* Y₂IrSi (C2), Ag substitutional on Ir (AgIr), substitution level 1/7: PBEsol energy of substitution 1.19 eV
* MoSi₂O₆(001) (C2/c), d_slab = 7.3 Å: PBEsol E_surf 2.00 J m-2
* NiV₂F₁₂ (P1̄), freestanding sheet, 2-layer-thick film: r²SCAN+rVV10 (remark: doubtful) electron band mass 8.38 m0
* BaTiS₄(001) (C2/c), d_slab = 13.9 Å: PBEsol calculated smallest valence-to-conduction band gap at the same k-point 1.338 eV
* Mg4CuGa (C2/c), (001) surface, 7.2 Å film: r²SCAN+SOC vacuum work function 3.70 eV
* Sn₂GeSiO₈ (Imm2), neutral vacant O site (VO) (site 1 of 4), supercell size: 36 atoms, reference: pure elements: SevenNet-0 (machine-learned potential) formation energy E_f 3.74 eV
* Hf2IrCo2, (100) film, about 10 Å thick (on the ordered crystal's own axes), with Fe for the outermost Co: PBEsol magnetic moment per atom 0.38 μB per atom
* Ca₃InN₃ (Cmcm), neutral vacant Ca site (VCa) (site 2 of 2), supercell size: 28 atoms, reference: pure elements: PBEsol formation energy E_f 5.92 eV
* AuCuGa₂O₄ (P6̄m2), Ag substitutional on Cu (AgCu), substitution level 1/4: BEEF-vdW energy of substitution 0.54 eV
* La3P2S (P-3m1), neutral P vacancy, 54-atom cell, from the pure elements: PBEsol formation energy E_f 3.63 eV
* PtAuAg₂ (Pmm2): PBEsol bulk modulus K 168 GPa
* HfVO4 (P2/c), (010) surface, 10.2 Å film: MACE-MPA-0 (machine-learned potential) E_surf 0.50 J m-2
* Au₄InP₁₀ (R3m), neutral vacant Au site (VAu) (3-fold site), 30-site supercell: r²SCAN-L density of states within about 0.4 eV of the Fermi energy 0.313 states/eV per atom
* MgNi₂Si₂(100) (I4/mmm), d_slab = 9.5 Å: HSE06 calculated electronic band gap 0.00 eV
* Zr2NbPd (P4/mmm): HISS density of states within about 0.2 eV of the Fermi energy 0.677 states/eV per atom, avg. Fermi velocity vF 4.954 10⁵ m/s
* SrAu₂SiSe₄(010) (I222), d_slab = 15.4 Å: PBEsol E_surf 0.34 J m-2
* Nb₃S₄ (P6₃/m), Cu substitutional on Nb (CuNb), substitution level 1/12: PBEsol energy of substitution 2.51 eV
* Li₃NbO₄ (Pmn2₁): r2SCAN formation enthalpy -2.61 eV per atom
* Si₇C(100) (I4̄2m), d_slab = 5.2 Å: PBEsol E_vac − E_VBM 4.37 eV
* V4AuSiC2 (P-6m2): r2SCAN cell volume per atom 11.8 Å3/atom
* Zr6RhAl2 (P-62m), Hg substituting for Al, 1 in 6: optB88-vdW (remark: doubtful: it includes the strain energy of another functional's geometry) energy of substitution 0.78 eV
* Cu₂MnGaSe₄ (I4̄2m), neutral Cu-on-Mn antisite defect (CuMn), 32-site supercell: r2SCAN density of states within about 0.4 eV of the Fermi energy 0.443 states/eV per atom, spin polarization P close to the Fermi level 35.13 %, total spin moment ms of the cell 11.08 Bohr magnetons, maximum atom-resolved spin moment 4.130 Bohr magnetons
* Cd₂ZnSeTe₂(010) (Cmc2₁), d_slab = 11.4 Å: HSE06 E_vac − E_CBM 3.77 eV
* SrCu2Si2 (I4/mmm), (100) surface, 8.3 Å film: PBEsol density of states within about 0.2 eV of the Fermi energy 0.379 states/eV per atom
* FeGa₂Al₆(101̄0) (P6̄2m), d_slab = 12.1 Å: MS-B86bl vacuum work function 4.09 eV
* ScZr₂Al (P4/mmm), neutral interstitial N (Nᵢ), supercell size: 32 atoms, reference: pure elements: PET-OMat-S (machine-learned potential) formation energy E_f -3.38 eV
* InGa3Al2P6 (C222), neutral Al-on-Ga antisite (site 1 of 2), 24-atom cell, from the pure elements: SevenNet-0 (machine-learned potential) formation energy E_f -0.49 eV
* Sc2SiTe (R-3m), (10-10) surface, 5.7 Å film: HSE06 (remark: doubtful: it includes the strain energy of another functional's geometry) E_surf 1.22 J m-2
* Sr₃PtPd₈ (C2/m), neutral vacant Sr site (VSr) (16-fold site), supercell size: 36 atoms, reference: pure elements: HSE06 (remark: doubtful: it includes the strain energy of another functional's geometry) formation energy E_f 3.22 eV
* ScInS₂, slab model of the (112̄0) surface, ~7 Å thick, indexed on the ordered crystal's axes: HSEsol calculated electronic band gap 1.39 eV
* La₃Ag₂Ga₄ (C2/m): SOGGA (remark: doubtful: it includes the strain energy of another functional's geometry) formation enthalpy -0.55 eV per atom
* Ti₈PbO₉ (R3m), near configuration: PBEsol density of states within about 0.4 eV of the Fermi energy 0.300 states/eV per atom, pair association energy (negative favors association) 0.139 eV